DFT results

Q: What does r2SCAN+rVV10 give for a ZnSnP₂(101) [I4̄2d]/InN(112̄0) [P6₃mc] junction?
A: The work of separation is 1.58 J/m², the shortest distance across is 1.75 Å and the interface dipole is 0.454 eV.

Task: estimate the r2SCAN+rVV10 result for Fm-3m SrF2(110) on P-1 HfZrO4(101) [baddeleyite (-101)].
Answer: work of separation 1.15 J/m², shortest distance across 2.10 Å and interface dipole -2.15 eV

Task: estimate the r2SCAN+rVV10 result for a CaO(100) [Fm3̄m]/CaMg₂N₂(101̄1) [P3̄m1] junction.
Answer: work of separation 1.46 J/m², shortest distance across 2.00 Å and interface dipole -0.349 eV

Task: estimate the r2SCAN+rVV10 result for a ScTaO₄(010) [P2/c]/RhF₃(011̄2) [R3̄c] junction.
Answer: work of separation 1.73 J/m², shortest distance across 2.08 Å and interface dipole -1.58 eV